DFT results

According to rev-vdW-DF2//r2SCAN+rVV10, bis(tert-butylimido)bis(dimethylamido)molybdenum adsorbed on a full inhibitor layer of acetylacetone (enol) (bound by Hacac + NH2* → C5H7O2* + NH3; 3.4 per nm²), less one molecule per cell, on amorphous Si3N4 with 4.3 NH2 and 4.3 NH per nm² (1.16 nm² cell) (remark: not checked against measurements; crowded by its periodic images; one patch of a glass that a learned potential made; the slab has a lower form) has an adsorption energy for molecular (undissociated) adsorption, negative if favorable of -0.79 eV.

At the r2SCAN+rVV10 level, tricarbonyl(trimethylenemethane)ruthenium adsorbed on a full inhibitor layer of methanesulfonic acid (bound by MeSO3H + OH* → CH3SO3* + H2O; 3.4 per nm²), less one molecule per cell, on amorphous SiO₂ with 4.1 OH/nm² (A = 1.45 nm² per cell) (remark: not checked against measurements; one patch of a glass that a learned potential made; the slab has a lower form) shows an adsorption energy for molecular (undissociated) adsorption, negative if favorable of -0.83 eV.

According to optB88-vdW//r2SCAN+rVV10, (cyclopentadienyl)tris(dimethylamido)hafnium adsorbed on a full inhibitor layer of (dimethylamino)trimethylsilane (bound by SiMe3(NMe2) → SiC5H14N* + ½ H2; 1.9 per nm²), less one molecule per cell, on bare Ru(0001) (1.57 nm² cell) (remark: not checked against measurements) has an adsorption energy for molecular (undissociated) adsorption, negative if favorable of -1.86 eV.

According to rev-vdW-DF2//r2SCAN+rVV10, isopropoxodimethylaluminium adsorbed on a full inhibitor layer of bis(dimethylamino)dimethylsilane (bound by SiMe2(NMe2)2 → SiC4H12N* + C2H6N*; 1.3 per nm²), less one molecule per cell, on bare W(110) surface (A = 1.48 nm² per cell) (remark: not checked against measurements) has an adsorption energy for molecular (undissociated) adsorption, negative if favorable of -2.33 eV.